Calculated properties

| Crystal | Space group | Theory | Remark | Magnetic moment per atom [μ_B/atom] |
|---|---|---|---|---|
| orthorhombic Ni3Nd2As4 | C222 | r2SCAN | 4f moments left out | 0.00 |
| hexagonal GaCaSi | P-6m2 | r2SCAN | - | 0.00 |
| KCu3S3 | P-62m | r2SCAN | - | 0.00 |
| rhombohedral CsCON | R-3c | r2SCAN | - | 0.00 |
| rhombohedral lithium hexafluoroantimonate(V) (LiSbF6) | R-3 | r2SCAN | - | 0.00 |
| PdPtSi2 | Pmn21 | r2SCAN | - | 0.00 |
| rhombohedral Cd2LiBrCl4 | R3m | r2SCAN+D4 | - | 0.00 |
| Ti6AlC2H | R3m | r2SCAN | - | 0.00 |
| TcSi | Pm-3m | PBEsol | - | 0.00 |
| tetragonal Cu4Li2Na2S5 | I-4m2 | r2SCAN+rVV10 | - | 0.00 |
| rhombohedral VLi5B4 | R-3m | r2SCAN | - | 0.00 |
| triclinic Bi2Li2SiTe5 | P1 | r2SCAN+D4 | - | 0.00 |
| Lu2Ni2Zn15 | R-3m | r2SCAN | - | 0.00 |
| RhGeAs | Pmn21 | HSE06 | - | 0.00 |
| monoclinic Sn2ScKO6 | C2/m | r2SCAN | - | 0.00 |
| rhombohedral InCdRh2 | R-3m | r2SCAN | - | 0.00 |